First-principles data

Ge2Si [#6], neutral V_Si (site 4 of 4), 24-atom cell
functional: HSE03
remark: doubtful: the moment doesn't fit the electron count, so bands are partly filled on this k-mesh
computed ε(lowest unoccupied) − ε(highest occupied): 0.000 eV
total magnetic moment per cell: 0.731 μB
highest spin moment of any atom: 0.081 μB

GeSb2Se4, sheet, under +2.4% of biaxial strain in its plane
functional: DFT (r2SCAN)
computed ε(lowest unoccupied) − ε(highest occupied): 0.032 eV

skutterudite CoSb3, neutral Sb_Co, 32-atom cell
functional: DFT (PBEsol)
computed ε(lowest unoccupied) − ε(highest occupied): 0.000 eV

Si2CO6 [#5], N_C, 1 in 6
functional: HSE06@PBE
computed ε(lowest unoccupied) − ε(highest occupied): 2.787 eV
total magnetic moment per cell: 1 μB
highest spin moment of any atom: 0.184 μB

orthorhombic MgSiN2, neutral V_N (site 1 of 2), 32-atom cell
functional: PBE0+D4
computed ε(lowest unoccupied) − ε(highest occupied): 2.069 eV
total magnetic moment per cell: 1 μB
highest spin moment of any atom: 0.067 μB

CsCl-type IrGa [Pm-3m], neutral C interstitial, 32-atom cell
functional: DFT-LDA
computed ε(lowest unoccupied) − ε(highest occupied): 0.000 eV

SnPbSTe [R3m], In substituting for Pb, 1 in 7
functional: DFT (PBE)
computed ε(lowest unoccupied) − ε(highest occupied): 0.000 eV

SnPtS2Se2 [#156], Cl_S (site 2 of 2), 1 in 8
functional: PBE+D3(BJ)
computed ε(lowest unoccupied) − ε(highest occupied): 0.000 eV